Calculated properties

formula, system, method, remark, surface density of contacts between the film's O and the electrode's Mo [per nm²], minimum distance between O in the film and Mo in the electrode [Å], mean contact distance d(O_film–Mo_electrode) [Å], surface density of contacts between the film's Zr and the electrode's Mo [per nm²], minimum distance between Zr in the film and Mo in the electrode [Å], mean contact distance d(Zr_film–Mo_electrode) [Å]
ferroelectric Pca2_1 ZrO2(001) film sandwiched between Mo(110) electrodes under short-circuit conditions, "8 cation planes thick, bcc Mo strained to fit the film, abrupt single-domain model, polarization counted from cubic fluorite, with 1 O added for each outermost cation at its top interface, polarized away from the top interface, at the interface that the polarization points toward", r2SCAN+rVV10, not checked against measurements; the film reconstructed here, 12.5, 2.09, 2.18, 27.5, 2.80, 3.22